How well do first-principles methods describe BaSO3 (P21/m)?

### Formation energy
| source | value | notes |
|---|---|---|
| experiment | -281.9 kcal/mol, or -2.445 eV/atom | formation enthalpy, 298 K |
| a learned potential, on a structure that the potential relaxed and DFT didn't, by a learned potential, on a structure that it relaxed and DFT didn't | -2.486 eV/atom | calculated |